[rev-vdW-DF2] (101)-oriented alpha-cristobalite SiO2 with 4.9 Q3 Si-OH surface sites per nm², band of the O-H stretch of hydrogen-bonded OH bonded to Si (the higher in wavenumber of 2 such; one mode per cell) at the reacting site before the step In-O-H* + HfCl4 → In-O-HfCl3* + HCl (earlier: InMe3 binds at O-H and loses Me as CH4, then H2O replaces the grafted group's Me with OH, releasing CH4 (twice)), 1.6 nm² cell (remark: not checked against measurements): infrared intensity (per cell, field normal to the surface) = 300 km/mol